We ran r2SCAN+D3(BJ) on monoclinic BiIn2SbTe6 in No. 8 and found that its shortest distance from In to its first shell of neighbours is 2.925 Å and its longest distance from In to its first shell of neighbours is 3.097 Å.